Computed values

We ran HSE on rhombohedral Sc3Ge2 (R-3) and found that its density of states within about 0.4 eV of the Fermi energy is 0.457 states/eV per atom.
When triclinic Mg2CuTeO6 (P1) is calculated with r²SCAN, the largest on-site spin moment is 0.697 μ_B.
We ran GGA-PBEsol on a rhombohedral KGdTe2(10-10) slab (R-3m) (7.7 Å thick) and found that its largest on-site spin moment is 6.970 μ_B.
We ran r²SCAN on orthorhombic Sc2Cu2Al2InSn (Cmmm) and found that its density of states within about 0.4 eV of the Fermi energy is 0.421 states/eV per atom and its enthalpy of mixing ΔH_mix from the Pmmm end members ScCuAlSn and ScCuAlIn is -4.902 meV/atom.